Formula & Space group & Theory & Remark & Calculated E$_{g}$ [eV] \\
\hline
Pu$_{3}$CaRb$_{2}$O$_{12}$ & C2 & r2SCAN meta-GGA & - & 1.01 \\
W$_{2}$Ba$_{3}$O$_{9}$ & R-3m & GW (G0W0 from r2SCAN) & - & 4.52 \\
MnNbP$_{2}$O$_{8}$ & P2$_{1}$/m & HSE06 hybrid DFT & - & 2.08 \\
In$_{2}$CdF$_{4}$ & I4/mmm & HSE06 hybrid DFT & - & 1.16 \\
Cu$_{3}$LiS$_{2}$ & Ibam & HSE06 hybrid DFT & - & 2.15 \\
MnTl$_{4}$Cl$_{6}$ & P4/mnc & r2SCAN+U+rVV10 & - & 3.03 \\
NbTi$_{2}$La$_{2}$RbO$_{10}$ & P4mm & r2SCAN meta-GGA & - & 2.31 \\
C$_{13}$H$_{4}$F$_{5}$N & P-1 & HSE06 hybrid DFT & - & 2.57 \\
LaSCl & P2$_{1}$/c & HSE06 hybrid DFT & - & 3.93 \\
PuYO$_{4}$ & P4/mmm & HSE06 hybrid DFT & - & 1.53 \\
Sr$_{4}$As$_{2}$Se & Fd-3m & HSE06 hybrid DFT & - & 1.58 \\
SnPd$_{3}$La$_{2}$Ge$_{4}$ & P-4m2 & HSE06 hybrid DFT & - & 0.00 \\
TiPbLi$_{4}$O$_{6}$ & C2 & r2SCAN meta-GGA & - & 2.75 \\
Eu$_{2}$Sr$_{2}$As$_{2}$O & I4/mmm & HSE06 hybrid DFT & - & 0.55 \\
MgPbF$_{4}$ & Cmc2$_{1}$ & r2SCAN meta-GGA & - & 5.45 \\
Fe$_{2}$Co$_{6}$Ca$_{3}$Sr$_{5}$O$_{24}$ & P1 & HSE06 hybrid DFT & - & 0.00 \\
CsBeBr3 & C2/m & r2SCAN+rVV10 & - & 5.58 \\
MnZn$_{2}$RbCl$_{8}$ & P-1 & HSE06 hybrid DFT & - & 1.18 \\
FeNa$_{2}$GeS$_{4}$ & I-4 & HSE06 hybrid DFT & - & 2.80 \\
AgAsP$_{2}$Se$_{6}$ & R-3 & HSE06 hybrid DFT & - & 1.86 \\
PaCa$_{2}$K$_{3}$Te$_{6}$ & C2/m & HSE06 hybrid DFT & - & 2.34 \\
RhCsF$_{6}$ & R-3 & HSE06 hybrid DFT & - & 2.01 \\
Rh$_{4}$Pd$_{3}$LaO$_{12}$ & Im-3 & r2SCAN meta-GGA & - & 0.00 \\
ordered BaTe$_{0.75}$S$_{0.25}$ & P2/c & HSE06 hybrid DFT & - & 2.32 \\
SnCdCu$_{2}$Te$_{2}$Se$_{2}$ & Fmm2 & HSE06 hybrid DFT & - & 0.49 \\
TiCoCa$_{2}$O$_{6}$ & P2$_{1}$/c & HSE06 hybrid DFT & - & 2.44 \\
HgC4N2H4Cl2 & C2/m & GW (G0W0 from r2SCAN) & - & 4.56 \\
ZnNi$_{2}$Zr & Fm-3m & r2SCAN meta-GGA & - & 0.00 \\
YNiGa2Al2 & Cmcm & r2SCAN meta-GGA & - & 0.00 \\
C4H4Br2O4 & P21/c & HSE06 hybrid DFT & - & 4.97 \\
PtCu$_{2}$CsCl$_{8}$ & R-3 & HSE06 hybrid DFT & - & 0.00 \\
Nd$_{3}$Si$_{2}$O$_{8}$Cl & Pnma & HSE06 hybrid DFT & 4f levels left out & 5.94 \\